Computed values

Hf2 O8 Ti1 W1 (Immm), (010) surface plane, slab thickness = 10.0 Å | HSE | density of states within about 0.2 eV of the Fermi energy: 0.107 states/eV per atom | spin polarisation in the vicinity of the Fermi level: 99.99 % | highest spin magnetic moment among all atomic sites: 1.167 μ_B
Ba4 P1 Sn1 (P4/mmm), (101) surface plane, slab thickness = 18.2 Å | HSE | density of states within about 0.2 eV of the Fermi energy: 0.489 states/eV per atom
Bi1 Cd1 Sb1 (P3m1), (11-20) surface plane, slab thickness = 12.8 Å | HSE | density of states within about 0.2 eV of the Fermi energy: 0.361 states/eV per atom
Sc2Ag2Al (Cmmm), (110) surface, 12.6 Å film | GGA-PBEsol | density of states within about 0.2 eV of the Fermi energy: 0.959 states/eV per atom
In1 Ni2 Zr2 (Cmmm), (110) surface plane, slab thickness = 3.8 Å | HSE (remark: doubtful) | density of states within about 0.2 eV of the Fermi energy: 0.978 states/eV per atom
Co5 Si1 (P4/mmm), (110) surface plane, slab thickness = 7.3 Å | HSE (remark: doubtful: the cells may be in different spin or electronic states, so their differences needn't come from the stated change) | density of states within about 0.2 eV of the Fermi energy: 0.207 states/eV per atom | spin polarisation in the vicinity of the Fermi level: 23.44 % | highest spin magnetic moment among all atomic sites: 2.252 μ_B
Ag3 Ca1 In1 (I4mm), (100) surface plane, slab thickness = 8.2 Å | rev-vdW-DF2 (remark: doubtful) | density of states within about 0.2 eV of the Fermi energy: 0.529 states/eV per atom
Ga1 Mg4 Sn5 (P4/mmm), (110) surface plane, slab thickness = 7.1 Å | r²SCAN | density of states within about 0.2 eV of the Fermi energy: 0.439 states/eV per atom